Crystal  Symmetry  System  lab value  Method  Remark  Net magnetic moment [μB per atom]
spinel Ni$_2$GeO$_4$  -  -  -  PBEsol+U  -  0.57
PdCo  No. 164  -  PdCo (Fm-3m): saturation moment per atom 1.16 μB (extrapolated to 0 K and infinite field, magnetic induction)  LDA  -  1.04
antifluorite K$_2$OsBr$_6$  -  -1% [001] uniaxial strain  -  RPBE  -  0.22
HfNbCrN$_3$  No. 156  -1% [0001] uniaxial strain  -  GGA-PBEsol  -  0.36
KNiAsO4  R-3  -  -  r²SCAN  -  0.00
V$_7$FeO$_{12}$  No. 8  -  -  PBE+U  -  0.85
CaLaVO$_4$  No. 39  -  -  r²SCAN  -  0.29
Pt$_7$Ni  No. 10  (001) in-plane biaxial strain of +2%, no out-of-plane cell relaxation  -  GGA-PBEsol  -  0.22
Mn$_3$Co  No. 123  -  -  GGA-PBEsol  doubtful  1.43
Fe$_7$Pt$_8$Ni  No. 65  P = 16 GPa  -  LDA (VWN)  -  1.37
gamma′-Ni$_4$N  -  -  -  GGA-PBEsol  -  0.28
MnS2  Fd-3m  +1.5% uniaxial strain along [111], other dimensions held  -  GGA-PBEsol  -  0.95